Compound, Space group, Functional, Enthalpy of formation [eV/atom]
BiSn4Se7, "Cm, monoclinic", r2SCAN+rVV10, -0.41
Ca2Zn5Ge, "Cmcm, orthorhombic", DFT-r2SCAN, -0.37
RbAuI6, "P-1, triclinic", r2SCAN+rVV10, -0.47
SrCu2Ga3, "Cmcm, orthorhombic", DFT-r2SCAN, -0.37
SrAgZnGa2, "I-4m2, tetragonal", DFT-r2SCAN, -0.37
ScAuZnIn, F-43m, DFT-r2SCAN, -0.50
NH4K5Zn4Sn5S17, "I-4m2, tetragonal", r2SCAN+rVV10, -0.84
AgCuInCl6, C2, DFT-r2SCAN, -0.99
Ba4AsTe2Cl, "P2/m, monoclinic", r2SCAN+rVV10, -2.04
C16H13FO3S, P-1, r2SCAN+rVV10, -0.21
La3Pt2ZnIn3, "P-62m, hexagonal", DFT-r2SCAN, -0.94
C18H16ClN2OP, "P-1, triclinic", r2SCAN+rVV10, -0.09
AgPbFeF6, "P42nm, tetragonal", r2SCAN+U, -2.27
Zr2Se, "C2/m, monoclinic", DFT-r2SCAN, -0.96
K6MgH8, "Fm-3m, cubic", DFT-r2SCAN, -0.28
Ca3PaN4, "P2/c, monoclinic", DFT-r2SCAN, -1.40